When Na2LiPO4 in I-42m is calculated with DFT-PBEsol, the static dielectric constant is 6.4.
We ran DFT-PBEsol on Cs2HfCl4Br2 in C2/m ((100)-plane biaxial strain: +1%) and found that its static dielectric constant is 8.2.